Computed values

formula & symmetry & case & functional & remark & result \\
\hline
niobium(IV) selenide & #194 & atomically thin sheet, 4 layers & GGA-PBE & - & average DOS within approximately ±0.2 eV of the Fermi level 0.862 states/eV per atom \\
orthorhombic NiGe & Pnma & (100) surface, 8.1 Å film & GGA-PBE & doubtful & average DOS within approximately ±0.2 eV of the Fermi level 0.524 states/eV per atom \\
fluorite-type nickel disilicide & - & - & revPBE & - & average DOS within approximately ±0.2 eV of the Fermi level 0.291 states/eV per atom; mean carrier speed at the Fermi energy 6.722 10⁵ m/s \\
hexagonal niobium disilicide & - & (0001) face, 4.4 Å film & LDA & - & average DOS within approximately ±0.2 eV of the Fermi level 0.765 states/eV per atom \\